DFT results

[BEEF-vdW] lanthanum dibromide (R3m, no. 160): average DOS within approximately ±0.2 eV of the Fermi level = 1.600 states/eV per atom, mean Fermi speed = 0.873 10⁵ m/s
[MS-B86bl] SSc3Se2(0 0 1) (Immm, no. 71), slab thickness = 17.1 Å: average DOS within approximately ±0.2 eV of the Fermi level = 0.476 states/eV per atom
[r2SCAN+rVV10] Sc3FeC4 (Immm): average DOS within approximately ±0.2 eV of the Fermi level = 0.317 states/eV per atom, spin polarisation near the Fermi level = -23.80 %, largest local spin magnetic moment μ_spin = 1.883 μB
[r2SCAN+rVV10] GeSeTe (P3m1, no. 156), sheet, 2-layer-thick film: average DOS within approximately ±0.2 eV of the Fermi level = 0.507 states/eV per atom
[DFT-HSE06] MnFeGa (I4mm), (110) surface, 7.3 Å film: average DOS within approximately ±0.2 eV of the Fermi level = 0.269 states/eV per atom, spin polarisation near the Fermi level = 11.99 %, largest local spin magnetic moment μ_spin = 3.896 μB
[DFT-PBEsol] HfMoN2 (Pnma), (100) surface, 10.9 Å film: average DOS within approximately ±0.2 eV of the Fermi level = 0.377 states/eV per atom
[DFT-HSE06] CrB-type GeY(1 1 0), slab thickness = 15.8 Å: average DOS within approximately ±0.2 eV of the Fermi level = 0.504 states/eV per atom
[r2SCAN+D3(BJ)-ATM] Sc3Rh2Ag (P4/mmm), (110) surface, 4.5 Å film (remark: doubtful): average DOS within approximately ±0.2 eV of the Fermi level = 0.726 states/eV per atom